- tetragonal lithium indium oxide (LiInO$_{2}$) (I4$_{1}$/amd), (110)-oriented surface, 6.1 Å film: HSE06@PBE electron affinity 3.56 eV
- Co2FeAl (Fm-3m), neutral Co-on-Al antisite, 32-atom cell, from the pure elements: GGA-PBEsol E$_{f}$ 1.80 eV
- rock-salt tantalum carbide: r²SCAN DOS within ~0.2 eV of E$_{F}$ 0.308 states/eV per atom, mean Fermi velocity ⟨v$_{F}$⟩ 9.864 10⁵ m/s
- monoclinic Ge$_{3}$N$_{8}$Zr$_{3}$ (C2), Ga$_{Ge}$ (site 2 of 2), 1 in 6: GGA-PBEsol substitution energy 0.60 eV
- trigonal Cd$_{3}$MgS$_{6}$Zn$_{2}$ (P3m1), In$_{Zn}$ (site 2 of 2), 1 in 6: GGA-PBE a 4.087 Å, cell length c 19.98 Å, average of the 4 shortest interatomic distances from the doping site 2.683 Å, per-atom volume change ΔV/V$_{0}$ 2.268 %
- CuAu-ordered copper indium diselenide, neutral O$_{i}$, 32-atom cell, from the pure elements: DFT-LDA (remark: doubtful: it includes the strain energy of another functional's geometry) E$_{f}$ -0.69 eV
- hexagonal NNaSn (P6$_{3}$mc), Sb$_{Sn}$, 25% Sb: r2SCAN+D3(BJ) (remark: doubtful) total magnetization of the cell 0.111 μ_B, highest spin moment of any atom 0.025 μ_B
- trigonal CGeSi$_{4}$ (P3m1), neutral V$_{Ge}$, 24-atom cell: GFN1-xTB (tight binding) DOS within ~0.4 eV of E$_{F}$ 0.320 states/eV per atom
- orthorhombic PtSi (Pnma), Sn substituting for Si, 1 in 16: r²SCAN DOS within ~0.4 eV of E$_{F}$ 0.231 states/eV per atom
- Mg2Ga3AlO8 (Imm2), neutral Ga vacancy (6-fold site), 28-atom cell, from the pure elements: PW91 (remark: doubtful: it includes the strain energy of another functional's geometry) E$_{f}$ 8.68 eV
- trigonal GaGe$_{2}$SbTe$_{5}$ (P3m1), neutral V$_{Te}$ (next to 6 Ge), 36-atom cell: rev-vdW-DF2 avg. 1NN radial relaxation around the defect (+ outward, − inward) 0.022 Å, max. displacement of host atoms 0.197 Å
- C40 molybdenum disilicide, neutral Mo$_{Si}$, 27-atom cell: GGA-PBEsol avg. 1NN radial relaxation around the defect (+ outward, − inward) 0.021 Å, max. displacement of host atoms 0.076 Å